First-principles data

formula	system	method	remark	result
amorphous InGaZnO4	O atom (bonded to 4 Zn; 2.61 Å from the defect) at an O vacancy with one H 2.3 Å away (charge +1; as H on metal; the missing O was bonded to 1 In, 1 Ga and 2 Zn; the metals nearest to the vacant site are Ga at 2.0 Å, Zn at 2.2 Å, Zn at 2.4 Å, In at 3.0 Å and Ga at 3.1 Å)	HSE06 on r²SCAN geometries	such values missed their lab check; a learned potential made the glass; the sign means little, as η is near 1	¹⁷O quadrupolar coupling constant C_Q 1.67 MHz
amorphous InZnO_x (In/Zn = 1/5)	O atom (bonded to 1 In and 3 Zn at 2.02 to 2.30 Å), defect-free quenched configuration #3	HSE06 on r²SCAN geometries	such values missed their lab check; a learned potential made the glass; the sign means little, as η is near 1	¹⁷O quadrupolar coupling constant C_Q -2.61 MHz
amorphous mixed oxide of indium, gallium and zinc in the atomic proportions 3:2:1	O atom (bonded to 3 In and 1 Zn; 2.50 Å from the defect) at an O vacancy holding one H (charge +1; as H on metal; the missing O was bonded to 4 In; nearest metals In at 2.0 Å, In at 2.2 Å, In at 2.2 Å, In at 2.3 Å and Ga at 3.3 Å)	HSE06 on r²SCAN geometries	such values missed their lab check; a learned potential made the glass	¹⁷O quadrupolar coupling constant C_Q 4.26 MHz
amorphous In-Ga-Zn oxide (In:Ga:Zn = 1:4:1)	O atom (bonded to 3 Ga; 2.83 Å from the defect) at an O vacancy holding one H (charge -1; as H on metal; the missing O was bonded to 1 In and 2 Ga; nearest metals Ga at 1.8 Å, Ga at 2.0 Å, In at 2.5 Å, Zn at 3.3 Å and Ga at 3.4 Å)	HSE06 on r²SCAN geometries	such values missed their lab check; a learned potential made the glass; it may ionize in a larger cell; metals trap two of the electrons, and in HSE06 such forms are almost never as stable as charge +1	¹⁷O quadrupolar coupling constant C_Q 5.99 MHz
amorphous InGaO_x (In/Ga = 1/5)	O atom (bonded to 1 In and 2 Ga; 3.25 Å from the defect) at interstitial H (charge +1; as a hydroxyl; nearest metals Ga at 2.4 Å, In at 2.6 Å, Ga at 2.7 Å, Ga at 2.9 Å and Ga at 3.0 Å)	r²SCAN	such values missed their lab check; a learned potential made the glass	¹⁷O quadrupolar coupling constant C_Q 5.08 MHz; electric-field-gradient (EFG) asymmetry η 0.73
amorphous GaZnO_x (Ga/Zn = 2/1)	O atom (bonded to 1 Ga and 3 Zn; 2.87 Å from the defect) at interstitial H (charge -1; as H on metal; nearest metals Ga at 1.6 Å, Zn at 1.8 Å, Ga at 2.9 Å, Ga at 3.2 Å and Zn at 3.2 Å)	HSE06 on r²SCAN geometries	such values missed their lab check; a learned potential made the glass; usually not the lowest form at this charge	¹⁷O quadrupolar coupling constant C_Q 3.49 MHz
amorphous mixed oxide of indium, gallium and zinc in the atomic proportions 1:3:6	O atom (bonded to 1 In and 3 Zn at 1.96 to 2.11 Å), defect-free quenched configuration #7	r²SCAN	such values missed their lab check; a learned potential made the glass	¹⁷O quadrupolar coupling constant C_Q 1.16 MHz; electric-field-gradient (EFG) asymmetry η 0.75
amorphous In-Ga-Zn oxide (In:Ga:Zn = 3:1:1)	O atom (bonded to 4 In; 3.20 Å from the defect) at an O vacancy holding one H (charge +1; as H on metal; the missing O was bonded to 2 In and 1 Ga; nearest metals Ga at 1.8 Å, In at 2.1 Å, In at 2.6 Å, In at 3.2 Å and In at 3.7 Å)	HSE06 on r²SCAN geometries	such values missed their lab check; a learned potential made the glass	¹⁷O quadrupolar coupling constant C_Q -1.78 MHz
amorphous InGaO_x (In/Ga = 1/1)	O atom (bonded to 3 In and 1 Ga; to 2 In and 1 Ga without the defect; 2.85 Å from the defect) at an O vacancy holding two H (charge +2; as one H on metal and a hydroxyl; the missing O was bonded to 3 In and 1 Ga; nearest metals In at 2.0 Å, In at 2.2 Å, Ga at 2.4 Å, In at 2.8 Å and In at 3.8 Å)	HSE06 on r²SCAN geometries	such values missed their lab check; a learned potential made the glass	¹⁷O quadrupolar coupling constant C_Q 2.68 MHz
amorphous InZnO_x (In/Zn = 5/1)	O atom (bonded to 4 In; 2.43 Å from the defect) at an O vacancy (charge +2; the missing O was bonded to 4 In; nearest metals In at 2.0 Å, In at 2.5 Å, In at 2.9 Å, In at 3.0 Å and Zn at 3.2 Å)	LAK on r²SCAN geometries	such values missed their lab check; a learned potential made the glass; includes a lasting rearrangement of the glass	¹⁷O quadrupolar coupling constant C_Q -2.94 MHz
amorphous In-Ga-Zn oxide (In:Ga:Zn = 1:2:1)	O atom (bonded to 1 In and 2 Ga; 2.69 Å from the defect) at an O vacancy (charge +2; the missing O was bonded to 1 In, 1 Ga and 2 Zn; nearest metals Ga at 2.5 Å, In at 2.6 Å, Zn at 2.6 Å, Zn at 3.4 Å and Ga at 3.5 Å)	LAK on r²SCAN geometries	such values missed their lab check; a learned potential made the glass	¹⁷O quadrupolar coupling constant C_Q 4.24 MHz
amorphous mixed oxide of indium, gallium and zinc in the atomic proportions 1:1:4	O atom (bonded to 1 Ga and 2 Zn; 3.07 Å from the defect) at interstitial H (charge +1; as a hydroxyl; nearest metals Zn at 2.4 Å, Zn at 2.4 Å, Zn at 2.4 Å, Zn at 2.6 Å and In at 2.7 Å)	r²SCAN	such values missed their lab check; a learned potential made the glass; includes a lasting rearrangement of the glass	¹⁷O quadrupolar coupling constant C_Q 4.94 MHz; electric-field-gradient (EFG) asymmetry η 0.80
amorphous GaZnO_x (Ga/Zn = 5/1)	O atom (bonded to 2 Ga and 2 Zn; 3.02 Å from the defect) at an O vacancy (charge 0; the missing O was bonded to 3 Ga; nearest metals Ga at 1.5 Å, Ga at 1.8 Å, Ga at 2.4 Å, Zn at 3.2 Å and Ga at 3.5 Å)	HSE06 on r²SCAN geometries	such values missed their lab check; a learned potential made the glass	¹⁷O quadrupolar coupling constant C_Q -4.07 MHz
amorphous InGaO_x (In/Ga = 1/2)	O atom (bonded to 3 In and 1 Ga at 1.86 to 2.39 Å), defect-free quenched configuration #4	HSE06 on r²SCAN geometries	such values missed their lab check; a learned potential made the glass	¹⁷O quadrupolar coupling constant C_Q 3.05 MHz
amorphous InGaO_x (In/Ga = 3/1)	O atom (bonded to 2 In and 1 Ga; 3.63 Å from the defect) at an O vacancy holding two H (charge 0; as two H on metals; the missing O was bonded to 3 In and 1 Ga; nearest metals Ga at 2.1 Å, In at 2.2 Å, In at 2.2 Å, In at 2.3 Å and In at 3.6 Å)	HSE06 on r²SCAN geometries	such values missed their lab check; a learned potential made the glass	¹⁷O quadrupolar coupling constant C_Q 4.84 MHz
amorphous InZnO_x (In/Zn = 1/3)	O atom (bonded to 1 In and 3 Zn; 3.14 Å from the defect) at an O vacancy holding one H (charge -1; as H on metal; the missing O was bonded to 1 In and 3 Zn; nearest metals In at 1.7 Å, Zn at 1.9 Å, Zn at 2.0 Å, Zn at 2.2 Å and Zn at 3.1 Å)	HSE06 on r²SCAN geometries	such values missed their lab check; a learned potential made the glass; it may ionize in a larger cell; metals trap two of the electrons, and in HSE06 such forms are almost never as stable as charge +1	¹⁷O quadrupolar coupling constant C_Q -2.67 MHz
amorphous mixed oxide of indium, gallium and zinc in the atomic proportions 4:1:1	O atom (bonded to 3 In; 3.78 Å from the defect) at interstitial H (charge -1; as H on metal; nearest metals Ga at 1.6 Å, In at 2.8 Å, In at 3.1 Å, In at 3.3 Å and Ga at 3.3 Å)	HSE06 on r²SCAN geometries	such values missed their lab check; a learned potential made the glass; usually not the lowest form at this charge	¹⁷O quadrupolar coupling constant C_Q -2.52 MHz
amorphous In-Ga-Zn oxide (In:Ga:Zn = 5:1:6)	O atom (bonded to 2 In and 2 Zn; 3.40 Å from the defect) at an O vacancy holding one H (charge +1; as H on metal; the missing O was bonded to 2 In and 2 Zn; nearest metals In at 1.8 Å, In at 2.1 Å, Zn at 2.4 Å, Zn at 2.7 Å and Zn at 2.9 Å)	HSE06 on r²SCAN geometries	such values missed their lab check; a learned potential made the glass; includes a lasting rearrangement of the glass	¹⁷O quadrupolar coupling constant C_Q 2.18 MHz
amorphous InGaO_x (In/Ga = 2/1)	O atom (bonded to 1 In and 2 Ga; 3.98 Å from the defect) at an O vacancy holding two H (charge +2; as one H on metal and a hydroxyl; the missing O was bonded to 1 In and 2 Ga; nearest metals Ga at 1.8 Å, Ga at 2.0 Å, In at 2.6 Å, In at 3.3 Å and In at 3.3 Å)	HSE06 on r²SCAN geometries	such values missed their lab check; a learned potential made the glass; includes a lasting rearrangement of the glass	¹⁷O quadrupolar coupling constant C_Q 4.52 MHz
amorphous mixed oxide of indium, gallium and zinc in the atomic proportions 2:1:3	O atom (bonded to 3 In and 1 Zn; 2.68 Å from the defect) at interstitial H (charge -1; as H on metal; nearest metals In at 1.8 Å, Ga at 1.9 Å, Zn at 2.5 Å, Zn at 3.2 Å and In at 3.3 Å)	HSE06 on r²SCAN geometries	such values missed their lab check; a learned potential made the glass; usually not the lowest form at this charge; includes a lasting rearrangement of the glass; the sign means little, as η is near 1	¹⁷O quadrupolar coupling constant C_Q -3.18 MHz
amorphous mixed oxide of indium, gallium and zinc in the atomic proportions 2:3:1	O atom (bonded to 2 In, 1 Ga and 1 Zn; 2.69 Å from the defect) at an O vacancy holding one H (charge +1; as H on metal; the missing O was bonded to 3 In and 1 Ga; nearest metals In at 2.3 Å, In at 2.4 Å, Ga at 2.4 Å, In at 2.5 Å and Ga at 2.8 Å)	LAK on r²SCAN geometries	such values missed their lab check; a learned potential made the glass	¹⁷O quadrupolar coupling constant C_Q 3.34 MHz
amorphous InZnO_x (In/Zn = 2/1)	O atom (bonded to 1 In and 3 Zn; 3.31 Å from the defect) at an O vacancy (charge +2; the missing O was bonded to 2 In and 1 Zn; nearest metals Zn at 1.5 Å, In at 2.1 Å, Zn at 2.7 Å, In at 2.9 Å and Zn at 3.1 Å)	r²SCAN	such values missed their lab check; a learned potential made the glass	¹⁷O quadrupolar coupling constant C_Q 2.15 MHz; electric-field-gradient (EFG) asymmetry η 0.33
amorphous Ga-Zn oxide (Ga:Zn = 1:2)	O atom (bonded to 1 Ga and 2 Zn; 3.07 Å from the defect) at interstitial H (charge -1; as a hydroxyl; nearest metals Zn at 2.2 Å, Zn at 2.4 Å, Zn at 2.4 Å, Zn at 2.4 Å and Zn at 2.7 Å)	r²SCAN	such values missed their lab check; a learned potential made the glass; metals trap two of the electrons, and in HSE06 such forms are almost never as stable as charge +1; includes a lasting rearrangement of the glass	¹⁷O quadrupolar coupling constant C_Q 4.26 MHz; electric-field-gradient (EFG) asymmetry η 0.53
amorphous mixed oxide of indium, gallium and zinc in the atomic proportions 10:1:1	O atom (bonded to 4 In; 2.93 Å from the defect) at an O vacancy holding one H (charge +1; as H on metal; the missing O was bonded to 4 In; nearest metals In at 2.1 Å, In at 2.1 Å, In at 2.5 Å, In at 2.9 Å and Zn at 3.7 Å)	r²SCAN	such values missed their lab check; a learned potential made the glass	¹⁷O quadrupolar coupling constant C_Q 2.39 MHz; electric-field-gradient (EFG) asymmetry η 0.19